Calculated properties

RPBE//rev-vdW-DF2 predicts that dissociation of adsorbed CH₃C into adsorbed CH₂C and an adsorbed H atom on Si-terminated PtSi(011) (axes b < a < c) (remark: not checked against measurements; the surface itself rearranges) has a reaction energy (each species adsorbed separately) of -0.24 eV. DD-r2SCAN predicts that Rh incorporated on the Si sublattice in beta-Si₃N₄ in P6₃/m, no. 176 (spin-polarized, total moment 0 μB at charge state +1 and 1 μB at charge state 0) (remark: such barriers missed their lab check, and real ones can be far lower) has a classical capture barrier from the configuration-coordinate curves (hole capture at charge 0) of 0.27 eV and a Marcus capture barrier (hole capture at charge 0) of 0.21 eV. PBE0-D3(BJ) predicts that gaseous NbCl5(SMe2) has a shortest Nb-Cl distance (centre to ligand) of 2.263 Å, a longest Nb-Cl distance (centre to ligand) of 2.338 Å, a Nb-S distance (centre to ligand) of 2.752 Å, an intrinsic atomic orbital charge on the central Nb of 1.24 e and a Bader charge on the central Nb of 2.44 e. LAK on r2SCAN geometries predicts that an O atom (neighbours Ga at 1.84 Å (which has 4 O), Ga at 1.85 Å (4 O), Zn at 2.06 Å (5 O); H at 2.27 Å; 2.27 Å from the defect) at an O vacancy holding one H (charge -1; as H on metal; the missing O was bonded to 3 In; nearest metals In at 1.9 Å, In at 1.9 Å, In at 2.0 Å, Zn at 2.9 Å and Ga at 3.5 Å) in amorphous InGaZnO4 (cooled at 3 K/ps) (remark: such values missed their lab check; a learned potential made the glass; metals trap two of the electrons, and in HSE06 such forms are almost never as stable as charge +1; includes a lasting rearrangement of the glass) has a quadrupole coupling C_Q of ¹⁷O of -3.45 MHz and a field-gradient asymmetry η of 0.67. PBE0-D3(BJ)//ωB97X-D3(BJ) predicts that the gas-phase ion-pair formation e⁻ + InMe2(OPh) → InMe2⁺ + OPh⁻ + e⁻ (remark: not checked against measurements) has a thermochemical threshold energy at 0 K of 6.40 eV. a mean-field microkinetic model on r2SCAN+rVV10//rev-vdW-DF2 (worse than guessing on published processes) predicts that thermal ALD of CoAl on Al/Co-terminated CoAl(110) from Co(EtCp)2, then AlCl3, then H2 (doses: 10 Pa for 2 s then 100 Pa for 10 s then 100 Pa for 10 s, with 5 s purges) (remark: this model missed its lab check; the model has no sink for the precursor's carbon, so any that stays limits growth; the slab's lower magnetic state isn't used; no growth of CoAl; that may be false, as this functional puts deposition too far uphill; not yet steady) has a net Al growth per cycle (100 °C) of 0.00 atoms/nm², a net Co growth per cycle (100 °C) of 0.0065 atoms/nm², a net Al growth per cycle (200 °C) of 0.00 atoms/nm² and a net Co growth per cycle (200 °C) of 0.00 atoms/nm². DFT (r2SCAN) gives the Σ29 (520)[001] symmetric tilt grain boundary in fcc Cu (remark: this method missed its lab check) a grain boundary energy of 1.059 J/m² and an excess volume per area of 0.29 Å. r2SCAN+rVV10 predicts that a Cl atom (bonded to Ir of the surface) of reacted SiH2Cl2 (split into ClHSi (on Ir and O), OH (with O from the slab, with no bond to the surface) and Cl (on Ir)) on Ir(111)-(2×2)-O (θ = 1/4, fcc sites) (at a coverage of 0.98/nm²) (remark: other products may be lower) has a bond length Cl-Ir (to the surface) of 2.34 Å and a height above the adsorbate-free surface's top heavy atom of 1.2 Å. DFT (r2SCAN) predicts that an O atom (bonded to 2 Ga and 1 Zn; to 3 Ga without the defect; 3.89 Å from the defect) at interstitial H (charge +1; as a hydroxyl; nearest metals Ga at 2.5 Å, Ga at 2.5 Å, Zn at 2.5 Å, Zn at 2.5 Å and Ga at 2.6 Å) in amorphous Ga-Zn oxide (Ga:Zn = 5:1) (remark: not checked against measurements; a learned potential made the glass; includes a lasting rearrangement of the glass; without the cell's charged background, about 0.2 eV higher per unit of positive charge; with the core hole its sign may differ) has an initial-state O 1s binding-energy shift (relative to its element's mean in the defect-free film) of -0.32 eV and an initial-state O 1s binding-energy shift (relative to the same atom without the defect) of 0.06 eV. DD-RSH-CAM gives Si on In's site in bixbyite In2O3 in Ia-3 (on the 8a site with 6 O neighbours at a mean 2.18 Å) (remark: a further charge may be stable; this method missed its lab check) a highest stable charge of 1 e and a lowest stable charge of 0.00 e. LAK on r2SCAN geometries gives an O atom (bonded to 2 In and 1 Zn; 3.18 Å from the defect) at interstitial H (charge -1; as a hydroxyl; nearest metals Zn at 2.4 Å, Zn at 2.4 Å, Zn at 2.5 Å, Ga at 2.8 Å and In at 3.0 Å) in amorphous In-Ga-Zn oxide (In:Ga:Zn = 1:1:2) (remark: such values missed their lab check; a learned potential made the glass; it may ionize in a larger cell; metals trap two of the electrons, and in HSE06 such forms are almost never as stable as charge +1) a quadrupole coupling C_Q of ¹⁷O of 4.91 MHz. DFT-PBEsol predicts that ZB AlN containing 16.7% magnesium and 16.7% titanium (cation basis) (fully relaxed, single Al₃₂Mg₈Ti₈N₄₈ SQS) (remark: not checked against measurements) has an energy relative to the wurtzite phase of 44.1 meV per formula unit.